near-interface interstitial H atom in the Si₃N₄-on-GaN(11̄00) stack, on the a-Si₃N₄ side, 3.4 Å from interface 2, bonds: 1 N at charge +1, 1 Si at charge -1 | DFT (r2SCAN) (remark: one site in one model; a metastable level in HSE06; the H stays a proton, with its electrons on the stack's own atoms; the same calculation in HSE06 missed its lab check) | Fermi level position above the GaN VBM where the stable charge state changes between 0 and -1 1.19 eV
N on O's site near the interface of Al2O3 on GaN(0001), 2.7 Å into the amorphous Al2O3 from interface 1, the Ga face, (0001), of GaN against Al2O3, at a site bonded to 3 Al | TASK (remark: one site in one model; one charge is only metastable; the glass itself may hold the carrier; includes a wider rearrangement of the stack; not converged with the cell's size; the same calculation in HSE06 missed its lab check) | Fermi level position above the GaN VBM where the stable charge state changes between +1 and 0 -0.49 eV